bare RuAl(110), C atom (bonded to 3 H and C; one of 4 alike) of intact adsorbed SiH3(NiPr2), coverage 1.00 per nm²
functional: r²SCAN ΔSCF on r²SCAN+rVV10 geometries
remark: not checked against measurements; at best metastable, as a reacted form is lower
C 1s BE shift due to initial-state effects (reference: C attached to 3 H and one other C in an isolated SiH3(NiPr2) molecule, after addition of the work function of the surface without adsorbate): 1.02 eV

Ru(0001) with a quarter monolayer of atomic oxygen adsorbed at hcp hollows in a (2×2) arrangement, C atom (bonded to 3 H and C; one of 2 alike) of intact adsorbed iPrOH, 0.99 nm⁻² coverage
functional: r²SCAN ΔSCF on r²SCAN+rVV10 geometries
remark: not checked against measurements
initial-state part of the C 1s shift (relative to C bonded to 3 H and C in gaseous iPrOH, after adding the adsorbate-free surface's work function): 1.22 eV

bare (111)-oriented aluminum surface, C atom (bonded to 3 H and C; one of 2 alike) of intact adsorbed acetylacetone (enol), 0.91 nm⁻² coverage
functional: r²SCAN ΔSCF on r²SCAN+rVV10 geometries
remark: not checked against measurements
initial-state part of the C 1s shift (relative to C bonded to 3 H and C in gaseous Hacac, 1.50 Å from its heavy neighbour, after adding the adsorbate-free surface's work function): 0.23 eV

SiO2 on the polar planes of SiC (4H polytype, model 4), C atom (bonded to 1 C at 1.53 Å and 3 Si at 1.90 to 1.93 Å; 1.2 Å from the defect's centre; 1.3 Å into the 4H-SiC from the interface at the Si face (0001) of 4H-SiC) at a regular C-C bond with added H (charge 0; spin moment 1 μB; 1.0 Å into the 4H-SiC from the interface at the Si face (0001) of 4H-SiC) in a stack
functional: PBEsol ΔSCF on HSE06 geometries
remark: atoms' shifts narrowly missed their lab check; one small model of the interface; the passivant doesn't stay bonded at the defect; the named bond stays whole, and another breaks
initial-state contribution to the C 1s core-level shift relative to the mean line position inside defect-free 4H-SiC: 0.61 eV
screening contribution to the C 1s binding-energy shift, referenced to the average peak position inside the 4H-SiC without the defect: 0.18 eV

bare W(110), C atom (in C4H12N2Sn; bonded to 3 H and N; one of 4 alike) of reacted Sn(NMe2)4 (split into C4H12N2Sn (on W) and 2 × C2H6N (on W)), coverage 0.88 per nm²
functional: r²SCAN ΔSCF on r²SCAN+rVV10 geometries
remark: not checked against measurements; other products may be lower
initial-state effect on the C 1s XPS shift from C bound to 3 H and N in the free Sn(NMe2)4 molecule, vacuum-referenced by adding the adsorbate-free surface's work function: 1.61 eV

bare Ir(111), C atom (in C9H15Pt; bonded to 3 H and Pt; C-Pt 2.04 Å; one of 2 alike) of the adsorbed product of the step Pt(MeCp)Me3 → C9H15Pt* + H* (Pt(MeCp)Me3 dissociates at a C-H bond of the ring's methyl), coverage 0.98 per nm²
functional: r²SCAN ΔSCF on r²SCAN+rVV10 geometries
remark: not checked against measurements; the product may have lower forms
initial-state part of the C 1s shift (relative to C bonded to 3 H and Pt in gaseous Pt(MeCp)Me3, after adding the adsorbate-free surface's work function): 2.69 eV

bare (100)-oriented silicon surface with asymmetric dimers in a primitive (2×2) pattern, C atom (bonded to 3 H and Pt; C-Pt 2.03 Å; one of 2 alike) of intact adsorbed Pt(MeCp)Me3, 0.85 nm⁻² coverage
functional: r²SCAN ΔSCF on r²SCAN+rVV10 geometries
remark: not checked against measurements; partly dissociated, with a bond stretched by over 18%; at best metastable, as a reacted form is lower
initial-state part of the C 1s shift (relative to C bonded to 3 H and Pt in gaseous Pt(MeCp)Me3): 1.65 eV

α-Al2O3 (0001) (hydroxylated, bridging OH: 15.3 nm⁻²), C atom (in C2F3O2; bonded to 2 O and C) of the adsorbed product of the step OH* + CF3COOH → O2CCF3* + H2O, 0.73 nm⁻² coverage
functional: r²SCAN ΔSCF on r²SCAN+rVV10 geometries
remark: not checked against measurements; the product may have lower forms
C 1s BE shift due to initial-state effects (ref. C bound to 2 O and C in CF3COOH vapour): -1.40 eV